When a Ta atom (in F4Ta; bonded to 4 F, and to 3 O of the surface) of reacted TaF5 (split into F4Ta (on Hf and O) and F (on Hf)) on bare m-HfO2(-111) surface (0.76 nm⁻² coverage) is calculated with r²SCAN on r²SCAN+rVV10 geometries (remark: other products may be lower), the Bader charge of Ta (ground state) is 3.02 e, the Bader charge of Ta (with the core hole, counting its charge) is 2.94 e and the adsorbate's gain of Bader electrons with the core hole (which overstates the charge transfer) is 0.64.

We ran r²SCAN on r²SCAN+rVV10 geometries on a surface Ta atom (bonded to 10 Ta, and to N of the adsorbate; level with the adsorbate-free surface's top heavy atom; one of 2 alike) beside reacted NO (split into N (on Ta) and O (on Ta)) on adsorbate-free Ta(110) (0.81 nm⁻² coverage) (remark: other products may be lower) and found that its Bader charge of Ta (ground state) is 0.27 e and its Bader charge of Ta (with the core hole, counting its charge) is -0.41 e.

We ran r²SCAN on r²SCAN+rVV10 geometries on a surface Ta atom (bonded to 5 N, and to O and C of the adsorbate; 0.6 Å below the adsorbate-free surface's top heavy atom; one of 2 alike) beside intact adsorbed W(CO)6 on clean, distorted cubic TaN(100) surface (0.65 nm⁻² coverage) (remark: the thin slab distorts; the surface is metastable, as it has a lower form; a lower magnetic state wasn't used) and found that its Bader charge of Ta (ground state) is 2.06 e and its Bader charge of Ta (with the core hole, counting its charge) is 1.55 e.